HSE06 hybrid DFT run on beta-Ga2O3 (space group C2/m), Li on Ga's site, on the Ga site with 4 O neighbours at a mean 1.84 Å, net spin 1 μB at charge -1 and 0 μB at charge -2, in a metastable form at charge -2 (remark: other motions may carry the capture; the carrier moves to other atoms on the way, and a lower barrier may exist; the host also self-traps holes; such barriers missed their lab check, and real ones can be far lower) finished: activation barrier for capture of a hole at charge -2, Marcus model = 0.07 eV
HISS run on quartz (silica) (space group P3221), Pb on the Si site, μ_tot(q = 0) = 0 μB, μ_tot(q = -1) = 1 μB (remark: other motions may carry the capture; such barriers missed their lab check, and real ones can be far lower) finished: Marcus electron-capture barrier, q = 0 = 0.48 eV
DD-r2SCAN run on diamond cubic Si (space group Fd-3m), Se on Si's site next to interstitial O, net spin 1 μB at charge +1 and 0 μB at charge 0 (remark: such barriers missed their lab check, and real ones can be far lower) finished: Marcus electron-capture barrier, q = +1 = 0.52 eV
HSE06 hybrid DFT run on 4H-silicon carbide, carbon divacancy, hk configuration on C sites, total magnetic moment 0 μ_B for q = +2 and 1 μ_B for q = +1 (remark: such barriers missed their lab check, and real ones can be far lower) finished: Marcus electron-capture barrier, q = +2 = 0.77 eV, ΔE_b for hole capture, q = +1 (classical, from potential energy curves along the configuration coordinate) = 0.36 eV, activation barrier for capture of a hole at charge +1, Marcus model = 0.26 eV
HSE06 hybrid DFT run on baddeleyite-type hafnium oxide, Se on the O site, O site with 4 Hf ligands, mean bond length 2.20 Å, net spin moment 0 μB when the charge is +4 and 1 μB when it is +3, metastable geometry at charge +3 (remark: it has rearranged away from the named sites; one charge is never the lowest (negative U); such barriers missed their lab check, and real ones can be far lower) finished: Marcus electron-capture barrier, q = +4 = 0.13 eV
HSE06 hybrid DFT run on bixbyite In2O3 (space group Ia-3), vacancy of In, on the In site with 6 O neighbours at a mean 2.19 Å, net spin 2 μB at charge +1 and 1 μB at charge 0 (remark: the same atoms are lower as another defect; the carrier changes its orbital on the way; the host also self-traps holes; such barriers missed their lab check, and real ones can be far lower) finished: activation barrier for capture of a hole at charge 0, Marcus model = 0.00 eV
HSE06 hybrid DFT run on α-gallium nitride, Ga-on-N antisite defect, μ_tot(q = +1) = 3 μB, μ_tot(q = 0) = 2 μB (remark: such barriers missed their lab check, and real ones can be far lower) finished: Marcus electron-capture barrier, q = +1 = 0.11 eV, ΔE_b for hole capture, q = 0 (classical, from potential energy curves along the configuration coordinate) = 1.41 eV, activation barrier for capture of a hole at charge 0, Marcus model = 1.06 eV
r2SCAN meta-GGA run on cubic indium phosphide (space group F-43m), Ga on the P site, net magnetization 0 μB (q = +4), 1 μB (q = +3), metastable geometry for q = +3 (remark: it has rearranged away from the named sites; one charge is never the lowest (negative U); other motions may carry the capture; such barriers missed their lab check, and real ones can be far lower) finished: Marcus electron-capture barrier, q = +4 = 0.51 eV
DD-r2SCAN run on ZB gallium arsenide, Mn on the Ga site, μ_tot(q = 0) = 4 μB, μ_tot(q = -1) = 5 μB (remark: depends on the cell's size; such barriers missed their lab check, and real ones can be far lower) finished: activation barrier for capture of a hole at charge -1, Marcus model = 0.14 eV
HISS run on beta-silicon nitride, N vacancy, N site with 3 Si ligands, mean bond length 1.74 Å, net spin moment 1 μB when the charge is 0 and 0 μB when it is -1, metastable geometry at charge 0 (remark: such barriers missed their lab check, and real ones can be far lower) finished: Marcus electron-capture barrier, q = 0 = 0.87 eV, ΔE_b for hole capture, q = -1 (classical, from potential energy curves along the configuration coordinate) = 1.80 eV, activation barrier for capture of a hole at charge -1, Marcus model = 1.40 eV
r2SCAN meta-GGA run on C (space group Fd-3m), Ni on C's site, net spin 1 μB at charge +1 and 2 μB at charge 0 (remark: the spin is unsure; the carrier changes its orbital on the way; such barriers missed their lab check, and real ones can be far lower) finished: activation barrier for capture of a hole at charge 0, Marcus model = 1.17 eV
DD-r2SCAN run on m-zirconia, Ge on the Zr site, μ_tot(q = 0) = 0 μB, μ_tot(q = -1) = 1 μB (remark: one charge is never the lowest (negative U); the host also self-traps holes; from an extrapolated curve; such barriers missed their lab check, and real ones can be far lower) finished: activation barrier for capture of a hole at charge -1, Marcus model = 0.75 eV
DD-r2SCAN run on IGZO (space group P2/m), Li on the Zn site paired with an In vacancy, cations ordered, In site, first shell of 6 O with mean distance 2.19 Å, m_tot = 1 μB at q = -1 and 2 μB at q = -2, metastable (not lowest-energy) state at q = -1 (remark: may be a broken-symmetry spin state; one charge is never the lowest (negative U); other motions may carry the capture; the carrier changes its orbital on the way; such barriers missed their lab check, and real ones can be far lower) finished: Marcus electron-capture barrier, q = -1 = 0.37 eV
r2SCAN meta-GGA run on wurtzite aluminum nitride (space group P63mc), Ca on the Al site, μ_tot(q = 0) = 1 μB, μ_tot(q = -1) = 0 μB (remark: such barriers missed their lab check, and real ones can be far lower) finished: activation barrier for capture of a hole at charge -1, Marcus model = 0.00 eV
HSE06 hybrid DFT run on alpha-alumina, Os on the Al site, μ_tot(q = -2) = 1 μB, μ_tot(q = -3) = 0 μB (remark: one charge is never the lowest (negative U); the carrier changes its orbital on the way; one vibration describes it poorly; from an extrapolated curve; such barriers missed their lab check, and real ones can be far lower) finished: Marcus electron-capture barrier, q = -2 = 0.26 eV, activation barrier for capture of a hole at charge -3, Marcus model = 1.66 eV
HSE06 hybrid DFT run on cubic gallium phosphide, Tc on the Ga site, μ_tot(q = 0) = 0 μB, μ_tot(q = -1) = 1 μB (remark: such barriers missed their lab check, and real ones can be far lower) finished: Marcus electron-capture barrier, q = 0 = 0.18 eV
HSE06 hybrid DFT run on A-type lanthanum oxide, O vacancy, O site with 4 La ligands, mean bond length 2.39 Å, net spin moment 0 μB when the charge is +2 and 1 μB when it is +1, metastable geometry at charge +1 (remark: such barriers missed their lab check, and real ones can be far lower) finished: Marcus electron-capture barrier, q = +2 = 0.03 eV
r2SCAN meta-GGA run on sinoite (disilicon dinitride oxide), Si vacancy, net magnetization 0 μB (q = 0), 1 μB (q = -1), metastable geometry for q = 0 (remark: a lower electronic state was found; one charge is never the lowest (negative U); the carrier changes its orbital on the way; such barriers missed their lab check, and real ones can be far lower) finished: activation barrier for capture of a hole at charge -1, Marcus model = 0.01 eV